CdHg2Te3 (No. 119) by r²SCAN -> lattice constant a 4.658 Å, lattice constant c 19.60 Å, density 6.999 g/cm³, mean distance to the nearest neighbour 2.842 Å, shortest distance between two atoms 2.840 Å